Formula & Symmetry & Functional & Result \\
\hline
Al3Mn4Ta2C3 & C2/c & r²SCAN & highest spin moment in any atom-centred sphere 2.15 Bohr magnetons; energy difference E_non-AM − EAM between the most stable non-altermagnetic and altermagnetic orders -25 meV per magnetic atom \\
Pu2TlI6 & P-31m & r2SCAN+rVV10 & electron band mass 19.00 m_e \\
potassium chromite & P63/mmc & r2SCAN+U shifted to the HSE06 gap & direct-transition absorption onset at α = 1 × 10⁴ cm⁻¹ 5.08 eV; calculated onset–gap separation (E_onset − E_gap) 0.21 eV; direct-transition absorption onset at α = 10 × 10⁴ cm⁻¹ 5.28 eV; absorption coefficient at 589 nm from direct transitions 0.00 per μm; maximum theoretical PV efficiency for a 0.5-micrometer-thick absorber (direct absorption only) 0.0 % \\
Ir6RhTi5 & Immm & r²SCAN & real part of the dielectric constant at a wavelength of 633 nm 15; ε2 at 633 nm 31 \\